Calculated properties

Mg3Sc4Ti (P4/mmm); r2SCAN+rVV10+SOC; density of states within about 0.2 eV of the Fermi level: 0.901 states/eV per atom
CuAsSe (P-3m1, trigonal); LDA; density of states within about 0.2 eV of the Fermi level: 0.298 states/eV per atom
Hf₂VMo₂ (R-3m, rhombohedral), uniaxially strained by +3.6% along [11-20], zero transverse strain; r2SCAN+rVV10; density of states within about 0.2 eV of the Fermi level: 1.016 states/eV per atom
Ca₂Pd₂Cu (Immm, orthorhombic); optB88-vdW; density of states within about 0.2 eV of the Fermi level: 0.339 states/eV per atom
Ti₂VCu (P4₂/mmc, tetragonal), fixed Ti₂VAu cell; r2SCAN+SOC; density of states within about 0.2 eV of the Fermi level: 0.941 states/eV per atom
SrAuIn₂Ge (I4mm, tetragonal); optB88-vdW; density of states within about 0.2 eV of the Fermi level: 0.267 states/eV per atom
ScSbS₂ (C2/c, monoclinic); WC; density of states within about 0.2 eV of the Fermi level: 0.162 states/eV per atom
SrY₃Zn₂ (P4/mmm, tetragonal); GGA-PBEsol; density of states within about 0.2 eV of the Fermi level: 1.338 states/eV per atom; shear modulus (Hill average): 24.45 GPa; Young's modulus (Hill average): 60.79 GPa; elastic constant C11: 72.18 GPa; elastic constant C12: 24.96 GPa; elastic constant C13: 25.82 GPa
2H-NbSe2 (P63/mmc), +4.5% biaxial strain in the (0001) plane; LDA; density of states within about 0.2 eV of the Fermi level: 1.031 states/eV per atom; energy relative to the unstrained cell: 47.63 meV/atom; mean in-plane stress, positive in tension: 7.741 GPa
La₂Pt₂Al (Immm, orthorhombic), fixed La₂Ni₂Al cell; HSE06; density of states within about 0.2 eV of the Fermi level: 0.454 states/eV per atom
Cu₂NiPbO₄ (P2/m, monoclinic); vdW-DF-cx (remark: not the ground state); density of states within about 0.2 eV of the Fermi level: 0.165 states/eV per atom; spin polarisation near the Fermi level: 79.28 %; largest spin moment on one atom: 1.466 μB
MoGeSi (F222, orthorhombic); TM; density of states within about 0.2 eV of the Fermi level: 0.298 states/eV per atom
LaCuAl₆ (P4/mmm, tetragonal); SG4; density of states within about 0.2 eV of the Fermi level: 0.270 states/eV per atom
PtIn₂ (Fm-3m, cubic), [110] axis strained uniaxially by +2.25%; WC; density of states within about 0.2 eV of the Fermi level: 0.383 states/eV per atom; mean Fermi velocity: 11.25 10⁵ m/s; energy relative to the unstrained cell: 2.836 meV/atom; uniaxial stress, positive in tension: 1.831 GPa
NbPtAl₂ (P4/mmm, tetragonal), [001] axis strained uniaxially by +1.5%; r²SCAN; density of states within about 0.2 eV of the Fermi level: 0.432 states/eV per atom; mean Fermi velocity: 4.601 10⁵ m/s; uniaxial stress, positive in tension: 0.206 GPa
W₄Nb₃ (R-3m, rhombohedral); LDA; density of states within about 0.2 eV of the Fermi level: 0.468 states/eV per atom
CuAl₆Si₂ (P-62m, hexagonal); MS-B86bl; density of states within about 0.2 eV of the Fermi level: 0.354 states/eV per atom
RhPt₂Zn (Cmmm, orthorhombic), biaxial ε_∥ = -4.5%, (001) plane; r2SCAN+SOC (remark: doubtful); density of states within about 0.2 eV of the Fermi level: 0.735 states/eV per atom
Cr₂In (I4/mmm, tetragonal); LDA; density of states within about 0.2 eV of the Fermi level: 0.883 states/eV per atom; mean Fermi velocity: 2.965 10⁵ m/s
LaMgAg2In2 (P-3m1); WC; density of states within about 0.2 eV of the Fermi level: 0.616 states/eV per atom
L12 Pt₃Ag (Pm-3m, cubic), biaxial ε_∥ = +1.6%, (001) plane; r²SCAN; density of states within about 0.2 eV of the Fermi level: 0.880 states/eV per atom; mean Fermi velocity: 4.323 10⁵ m/s; energy relative to the unstrained cell: 4.415 meV/atom; mean in-plane stress, positive in tension: 2.538 GPa
ReNiB₂ (Amm2, orthorhombic); HSEsol; density of states within about 0.2 eV of the Fermi level: 0.203 states/eV per atom; mean Fermi velocity: 5.451 10⁵ m/s; shear modulus (Hill average): 149.5 GPa; Young's modulus (Hill average): 392.9 GPa; Poisson's ratio (Hill average): 0.315; longitudinal speed of sound in a polycrystal: 6.639 km/s
Hf₂SiC (P6₃/mmc, hexagonal); HSE06; density of states within about 0.2 eV of the Fermi level: 0.255 states/eV per atom; shear modulus (Hill average): 118.0 GPa; Young's modulus (Hill average): 288.1 GPa; elastic constant C11: 311.0 GPa; elastic constant C12: 77.42 GPa; elastic constant C13: 113.2 GPa
Ge8SiC (Imm2), -2.4% biaxial strain in the (001) plane; GFN1-xTB (tight binding); density of states within about 0.2 eV of the Fermi level: 0.082 states/eV per atom; energy relative to the unstrained cell: 10.56 meV/atom; mean in-plane stress, positive in tension: -3.271 GPa
Ta5Mo2 (I4/mmm); GGA-PBEsol; density of states within about 0.2 eV of the Fermi level: 0.989 states/eV per atom; shear modulus (Hill average): 67.21 GPa; Young's modulus (Hill average): 183.5 GPa; elastic constant C11: 340.7 GPa; elastic constant C12: 172.1 GPa; elastic constant C13: 173.2 GPa
Zr₆HfAl (P-6m2, hexagonal), fixed Ti₆HfAl cell; rev-vdW-DF2; density of states within about 0.2 eV of the Fermi level: 0.593 states/eV per atom
BaPtTe (I41md); r2SCAN+SOC; density of states within about 0.2 eV of the Fermi level: 0.040 states/eV per atom
Au₂As (Fm-3m, cubic); GGA-PBEsol; density of states within about 0.2 eV of the Fermi level: 0.285 states/eV per atom; mean Fermi velocity: 8.396 10⁵ m/s
VAuGa (P-62m, hexagonal), fixed VIrGa cell; LDA; density of states within about 0.2 eV of the Fermi level: 1.281 states/eV per atom; largest spin moment on one atom: 0.001 μB; spin polarisation near the Fermi level: 21.94 %
AgCu₂SbSe₄ (I-42m, tetragonal); LDA; density of states within about 0.2 eV of the Fermi level: 0.177 states/eV per atom
Hf₆NiGe₂ (P-62m, hexagonal), [0001] axis strained uniaxially by -1%; r2SCAN+SOC; density of states within about 0.2 eV of the Fermi level: 0.759 states/eV per atom; energy relative to the unstrained cell: 0.617 meV/atom; uniaxial stress, positive in tension: -0.980 GPa
TiTa₂C₂ (Immm, orthorhombic); BEEF-vdW; density of states within about 0.2 eV of the Fermi level: 0.522 states/eV per atom